gas-phase DEA channel GaH$_2$(OH) + e⁻ → GaH$_2$⁻ + OH by PBE0-D3(BJ)//ωB97X-D3(BJ) (remark: not checked against measurements) → 0 K thermochemical threshold energy 3.32 eV
clean ($\bar{1}$11)-oriented monoclinic ZrO$_2$ surface, surface O atom (bonded to 4 Zr; 2.1 Å below the surface's top heavy atom; one of 6 alike) by HSE06 ΔSCF on r²SCAN+rVV10 geometries (remark: its lab check passed, but had no case like this) → O 1s core ionization energy (vacuum-level reference, calibrated using one measured peak) 535.08 eV, XPS chemical shift of O 1s from the substrate component -0.09 eV
intermediate in the aqueous cleavage of the Si-N bond of Si(OH)3-NH2 (a cluster model of silicon nitride) by F⁻, no further explicit waters, etchant at 1 mol/L, associative path; at this point: adduct by ωB97M-V/SMD//B3LYP-D4 → Si(central)–N(leaving) Wiberg index 0.34, intrinsic atomic orbital (IAO) charge on the Si center 1.83 e, partial charge on the leaving nitrogen from intrinsic atomic orbital analysis -0.78 e, Wiberg bond order of the new Si–F bond 0.46
an N dangling bond (backed by two Ga and one Al) near the interface of Al2O3 on Al0.25Ga0.75N(0001), 1.1 Å into the Al0.25Ga0.75N from interface 2, the N face, (000-1), of Al0.25Ga0.75N against Al2O3, total charge +1, reaction: among the atoms of N-H + H on an anion, a step that breaks N-H and O-H and forms N-H and O-H by HSE06 + transition-state theory with a kT/h prefactor (remark: one path at one site in one model; a more direct path may be much lower; more than one step, with one saddle converged; not checked against measurements) → log₁₀ of the forward reaction rate (s⁻¹) including zero-point energy at 125 °C 5.0, log₁₀ of the forward reaction rate (s⁻¹) including zero-point energy at 400 °C 8.5, log10 k$_r$ (s⁻¹, ZPE-corrected, T = 125 °C) 5.0, log10 k$_r$ (s⁻¹, ZPE-corrected, T = 400 °C) 8.5
clean Si(001)-2×1 with one As atom at the nearest top-layer site of the same type, not bonded to the site, reaction BH3(g) → BH2* + H* (dissociative adsorption) at the two atoms of one dimer (bare Si and bare Si), 2.36 nm² cell by HSE06-D3(BJ)//r²SCAN+rVV10 (remark: r2SCAN+rVV10 missed its lab check on barriers) → barrier height referenced to the adsorbed state 0.07 eV, TS energy vs. separated reactants -2.12 eV, reverse activation energy 0.03 eV
the aqueous cleavage of the Si-N bond of Si(NHSiH3)2(NH2)-NHSiH3 (a cluster model of silicon nitride) by acid hydrolysis with H3O⁺, 3 further explicit waters, etchant at 1 mol/L, associative path by PBE0-D3(BJ)/SMD//B3LYP-D4 (remark: this method missed its lab check; the change with temperature is unreliable; ωB97M-V's Si-N barriers are far below those from measured etch rates) → log10 of the Eyring rate constant per bond (s⁻¹) at 80 °C and 1 M etchant 7.3, log10 of the Eyring rate constant per bond (s⁻¹) at 160 °C and 1 M etchant 7.7
the gas-phase reaction Ru(EtCp)(dmpd) + SiH(NH2)3 → RuH(dmpd) + Si(NH2)3(cyclo[C(CH2CH3)CHCHCHCH]), second reactant: a molecular model of a hydride on nitride; surface modeled: silicon nitride; dmpd: 2,4-dimethylpentadienyl by ωB97M-V//ωB97X-D3(BJ) (remark: another of the model's groups binds in the highest saddle, which may lie too low) → Eckart tunnelling factor κ at 100 °C for the highest TS 1, Eckart tunnelling factor κ at 200 °C for the highest TS 1, Eckart tunnelling factor κ at 300 °C for the highest TS 1, Eckart tunnelling factor κ at 400 °C for the highest TS 1
single Ag atom on freestanding pristine monolayer 1T-ZrS$_2$, at the transition state for passing through by r²SCAN+rVV10 → energy penalty for distorting the sheet 3.24 eV
SiH$_3$CH$_2$CHCH$_2$ adsorbed at the (011) face of IrSi with Si termination (axis convention b < a < c) by r²SCAN+rVV10//rev-vdW-DF2 (remark: the same calculation in rev-vdW-DF2 missed its lab check; a pose with a barely broken bond is lower; some starts fell apart, so it may be short-lived) → binding energy to the surface (negative if bound) -1.49 eV, E$_f$ [CH$_4$(g)/SiH$_4$(g)/H$_2$(g) reference] 1.91 eV
the gas-phase dissociative ionization e⁻ + SiEt2Cl → SiEtCl⁺ + C2H5 + 2 e⁻ by CCSD(T)//ωB97X-D3(BJ) (remark: not checked against measurements) → 0 K thermochemical threshold energy 10.66 eV
equilibrium [CoF$_3$(H$_2$O)$_3$](aq) + F⁻(aq) ⇌ [CoF$_4$(H$_2$O)$_2$]⁻(aq) + H$_2$O by PBE0-D3(BJ)/SMD//B3LYP-D4 with no outer waters (remark: the same calculation in ωB97M-V/SMD missed its lab check; the method's mean absolute error on like measurements is 8.8 log units) → lg K for complex formation at 25 °C 12.5
amorphous Al2SiO5, one triplet O2 molecule, at one cell's bottleneck, in a ring of 4 Al, 2 Si and 6 O atoms, centred 1.46 Å from the nearest atom of the undisturbed glass, closest contact O to O 2.38 Å by r²SCAN+rVV10 (remark: not checked against measurements; a learned potential made the glass; the search can miss sites where the gas takes an electron or reacts) → permeation energy barrier ΔE$_{perm}$ (top of the easiest pathway through the glass, with the free gas as zero) 2.37 eV, diffusion activation energy E$_D$ (maximum along the most favourable pathway through the glass, measured from the most stable site) 2.49 eV, ΔE$_{ZPE}$ for the barrier to permeation 0.05 eV
H-terminated Si(001)-(2×1) under +3.0% biaxial strain, reaction Si3H8(g) + H* → SiH3* + Si2H6(g) (exchange with a surface group; the molecule's Si atom gives one of its own H atoms to the leaving group, and takes the surface's) at a surface Si atom, 2.51 nm² cell by rev-vdW-DF2//r²SCAN+rVV10 (remark: not checked against measurements) → E$_{ads}$ before reaction (negative = bound) -0.48 eV, energy change on going from the separated reactants to the separated products -0.26 eV, ΔE$_{rxn}$ from the separated reactants to the adsorbed products, prior to desorption -0.52 eV, product desorption energy 0.25 eV
a 4-atom Co cluster on TiN(111), with a full layer of NH in the places of the next N, lowest heaped or upright form by r²SCAN+rVV10 (remark: an idealized termination) → shortest Co-Co distance in the cluster 2.45 Å, nearest-neighbour distance to surface N 1.89 Å, cluster net charge from Bader analysis 1.04 e, net Hirshfeld spin moment of the cluster 2.9 μ_B, cluster adhesion energy referenced to the unrelaxed gas-phase cluster in its supported shape (positive means bound) 5.40 eV
isolated slab with 6 metal-atom layers built from bulk ferroelectric Pca21 Hf$_{0.5}$Zr$_{0.5}$O$_2$ in the (010) orientation, polar axis c, Hf and Zr in alternate planes, 2×1 cell, bare by r²SCAN+rVV10 (remark: not checked against measurements) → effective co-ordination number of cation layer 1, counting inwards from each face and averaging the two 5.1, effective co-ordination number of cation layer 2, counting inwards from each face and averaging the two 6.6, effective co-ordination number of cation layer 3, counting inwards from each face and averaging the two 6.7
single Pd adatom on a free-standing pristine 1H-WSe$_2$ monolayer by RPBE on r²SCAN+rVV10 geometries (remark: the same calculation in r2SCAN+rVV10 missed its lab check) → E$_{bind}$ at the most favourable binding site, free-atom reference, positive when bound 1.16 eV, E$_{TS}$ (through-sheet penetration, free atom = 0) 2.96 eV
amorphous 10:1:1 indium-gallium-zinc oxide, O atom (of a hydroxyl; neighbours In at 2.19 Å (which has 6 O), In at 2.19 Å (7 O), In at 2.40 Å (6 O); H at 0.971 Å; 0.97 Å from the defect) at interstitial H (charge -1; as a hydroxyl; nearest metals Ga at 2.4 Å, In at 2.4 Å, Zn at 2.6 Å, In at 2.8 Å and In at 3.1 Å) by r²SCAN ΔSCF (remark: a learned potential made the glass; metals trap two of the electrons, and in HSE06 such forms are almost never as stable as charge +1; includes a lasting rearrangement of the glass; without the cell's charged background, about 0.2 eV higher per unit of positive charge) → ΔBE(O 1s) relative to the O mean in the defect-free film 1.32 eV
β-Ga$_2$O$_3$, diffusion of interstitial copper, path: the lowest for long-range travel along one line, charge +2 by HSE06 (remark: a rival form or path lies close; not checked against measurements) → migration volume (positive if pressure raises the barrier) -1.2 Å3
thermal ALD of Ru on Ru(0001) from Ru(CH2CHCHCH2)(CO)3, then O2, then NH3, doses: 10 Pa for 2 s then 100 Pa for 10 s then 100 Pa for 10 s, with 5 s purges by a mean-field microkinetic model on r²SCAN+rVV10//rev-vdW-DF2 (worse than guessing on published processes) (remark: this model missed its lab check; the precursor already loosens a ligand as it lands; the model has no sink for the precursor's carbon, so any that stays limits growth; no sign that the precursor is stable) → maximum ALD window temperature in a 50–400 °C scan 400 °C
adsorbed Ru cluster of size n = 6 on W(110), unreacted with the surface by r²SCAN+rVV10 (remark: this method missed its lab check) → energy of the heaped or upright form less the flat-lying form 2.55 eV
ionizing electron–La(NH$_2$)$_2$ collision in the gas phase that yields the La(NH$_2$) cation, a neutral NH$_2$ fragment and 2 free electrons by CCSD(T)//ωB97X-D3(BJ) (remark: not checked against measurements) → 0 K thermochemical threshold energy 9.19 eV
SiHBrI + H⁻ channel of DEA to gaseous SiH$_2$BrI by r²SCAN-D4//ωB97X-D3(BJ) (remark: not checked against measurements) → 0 K thermochemical threshold energy 2.85 eV
threefold-coordinated Si atom (O_3≡Si•) near the interface of SiO$_2$ on Si(001) (model 2), 2.6 Å into the amorphous SiO2 from interface 1, total charge 0, reaction: Si• + HF → Si-F + H by r²SCAN+rVV10 (remark: one path at one site in one model; the released atom ends up bonded, not free; not checked against measurements) → transition-state energy, E$_{TS}$, with the bare neutral dangling bond and HF in the gas phase as the energy zero 0.34 eV, reaction energy ΔE$_r$ with non-interacting reactants and non-interacting products -1.18 eV
SiI3CH3 adsorbed on Mo/Si-terminated tetragonal MoSi2(110) by rev-vdW-DF2 (remark: this method missed its lab check) → binding energy to the surface (negative if bound) -2.92 eV, formation energy relative to CH$_4$(g), SiH$_4$(g), HI(g) and H$_2$(g) -4.88 eV